Computed values

compound & space group & system & functional & remark & electron band mass [m_0] \\
\hline
M-type LuTaO$_4$ & - & (001)-plane biaxial strain: +0.5% & r2SCAN meta-GGA & doubtful & 1.49 \\
tetragonal Li$_2$MgSiS$_4$ & I$\bar{4}$ & - & r2SCAN meta-GGA & - & 0.49 \\